Calculated properties

According to DFT-r2SCAN, O3-cobalt(IV) oxide (remark: the magnetic order is undecided) has a maximum local moment m_max of 0.87 Bohr magnetons and a magnetic polarization J of 0.00 T.
At the DFT-PBE level, Cs4EuSi2Te6 (P1, triclinic) shows a maximum local moment m_max of 6.88 Bohr magnetons, a magnetic polarization J of 0.14 T and a min(E_non-FM) − EFM of 0.0 meV per magnetic atom.